DFT results

| Formula | Space group | Case | Functional | Result | measured |
|---|---|---|---|---|---|
| Re3GeAs6 | I4/mmm, no. 139 | - | r²SCAN+rVV10 | calculated density 10.78 g/cm3; E_compound − E_competing phases 17 meV atom⁻¹; atomization energy per atom 4.78 eV per atom | - |
| Pd9B | P-31m, no. 162 | - | r²SCAN | calculated density 11.24 g/cm3; E_compound − E_competing phases 12 meV atom⁻¹; atomization energy per atom 4.44 eV per atom; electronic density of states at the Fermi level N(EF) 1.19 per eV per atom | - |
| Sm2O3 | P-3m1 | - | r²SCAN | calculated density 7.89 g/cm3; E_compound − E_competing phases 17 meV atom⁻¹ | Sm2O3 (monoclinic, C2/m): density = 7.68 g/cm³ |
| RbScO2 | P63/mmc, no. 194 | - | r²SCAN | calculated density 4.61 g/cm3; atomization energy per atom 5.55 eV per atom | - |
| cesium oxalate | Pbam, no. 55 | - | r²SCAN+rVV10 | calculated density 4.06 g/cm3; E_compound − E_competing phases 32 meV atom⁻¹; atomization energy per atom 5.26 eV per atom | - |
| Li2TlZn4GaS8 | P-42m, no. 111 | - | r²SCAN+rVV10 | calculated density 4.13 g/cm3; E_compound − E_competing phases 7 meV atom⁻¹; atomization energy per atom 3.46 eV per atom | - |
| hafnium digermanide | Fddd, no. 70 | - | r²SCAN | calculated density 10.19 g/cm3; E_compound − E_competing phases 48 meV atom⁻¹; atomization energy per atom 5.14 eV per atom; electronic density of states at the Fermi level N(EF) 0.32 per eV per atom | - |
| Ge2SiO6 | Pnma, no. 62 | - | r²SCAN+rVV10 | calculated density 5.26 g/cm3; E_compound − E_competing phases 124 meV atom⁻¹; atomization energy per atom 5.47 eV per atom | - |
| HfPt5Si | P4/mmm, no. 123 | - | r²SCAN | calculated density 17.79 g/cm3; E_compound − E_competing phases -28 meV atom⁻¹; atomization energy per atom 6.67 eV per atom; electronic density of states at the Fermi level N(EF) 0.14 per eV per atom | - |
| K6Sc3Sb7Se18 | P-31m, no. 162 | spin polarisation off | r²SCAN+rVV10 | calculated density 4.68 g/cm3; atomization energy per atom 3.54 eV per atom | - |
| Hf2CN | R-3m, no. 166 | - | HSE | calculated density 13.20 g/cm3; E_compound − E_competing phases 10 meV atom⁻¹ | - |
| LiBa2IrO6 | Fm-3m | - | r²SCAN | calculated density 7.14 g/cm3; E_compound − E_competing phases -55 meV atom⁻¹; atomization energy per atom 5.01 eV per atom | - |
| LaNi3In2 | P6/mmm, no. 191 | - | r²SCAN | calculated density 8.37 g/cm3; atomization energy per atom 4.08 eV per atom; electronic density of states at the Fermi level N(EF) 0.572 per eV per atom | - |
| TaO(AsO4) | Pnma, no. 62 | - | r²SCAN | calculated density 5.81 g/cm3; E_compound − E_competing phases 10 meV atom⁻¹; atomization energy per atom 5.75 eV per atom | - |
| Na7O2(PO4) | P213 | - | r²SCAN | calculated density 2.58 g/cm3; atomization energy per atom 3.89 eV per atom | - |
| La3ThO5N | P21/m | - | r²SCAN | calculated density 7.48 g/cm3; atomization energy per atom 7.06 eV per atom | - |
| Ba8Ru7O24 | P-3m1, no. 164 | - | r²SCAN | calculated density 6.70 g/cm3; atomization energy per atom 5.36 eV per atom | - |
| La3Bi5Sc7IrO24 | P1 | - | r²SCAN | calculated density 7.45 g/cm3; E_compound − E_competing phases 49 meV atom⁻¹; atomization energy per atom 5.98 eV per atom | - |
| SrPoO3 | Pnma, no. 62 | - | r²SCAN | calculated density 6.63 g/cm3; atomization energy per atom 4.46 eV per atom | - |
| alpha-PbO2-type tin dioxide | - | - | r²SCAN+rVV10 | calculated density 7.08 g/cm3; E_compound − E_competing phases 13 meV atom⁻¹; atomization energy per atom 4.99 eV per atom | SnO2 (P42/mnm): cohesive energy = 1381.1 kJ/mol (standard enthalpy of atomisation at 298 K); SnO2 (tetragonal, P42/mnm): density = 7 g/cm³ |
| KTa2W2N5 | P-6m2 | - | GGA-PBEsol | calculated density 12.58 g/cm3; E_compound − E_competing phases -13 meV atom⁻¹; electronic density of states at the Fermi level N(EF) 0.06 per eV per atom | - |
| niobium ditelluride | R3m, no. 160 | - | r²SCAN+D4 | calculated density 6.86 g/cm3; E_compound − E_competing phases -52 meV atom⁻¹; electronic density of states at the Fermi level N(EF) 0.36 per eV per atom | NbTe2 (hexagonal): density = 7.6 g/cm³ (298 K) |
| CsRh6Al4Te2 | P4/mmm, no. 123 | - | r²SCAN | calculated density 7.51 g/cm3; atomization energy per atom 4.96 eV per atom; electronic density of states at the Fermi level N(EF) 0.358 per eV per atom | - |
| Zr4TlC2 | P63/mmc, no. 194 | - | r²SCAN | calculated density 7.81 g/cm3; E_compound − E_competing phases 11 meV atom⁻¹; atomization energy per atom 6.46 eV per atom; electronic density of states at the Fermi level N(EF) 0.28 per eV per atom | - |